Within DFT-PBEsol, the (100) face of Co3Ag [Pmmn, #59] (8.2 Å film) is found to have a WF of 4.97 eV.
The (10-10) face of Hf2ZrC3 [P-3m1, #164] (5.7 Å film) was studied in DFT-PBEsol, where its WF equals 4.11 eV.
The (110) surface of L10 AuAg [P4/mmm] (6.2 Å film) was studied in DFT-PBE, where its WF equals 4.72 eV.
Within r2SCAN+D3(BJ), the (110) surface of beta-LiAl [Fd-3m] (6.7 Å film) is found to have a WF of 4.14 eV.
The (010) surface of TiMo3N2 [Imm2] (8.4 Å film) was studied in PW91, where its WF equals 3.51 eV.
The (10-10) surface of IrPd3 [P-3m1] (9.4 Å film) was studied in rVV10, where its WF equals 5.50 eV.
The (110) surface of WNi4 [I4/m] (4.0 Å film) was studied in DFT-PBEsol, where its WF equals 4.69 eV.
An ultrathin sheet of Ni2SeTe [P4mm, #99] (3 layers) was studied in PBE+D3(BJ) (remark: doubtful), where its WF equals 4.89 eV.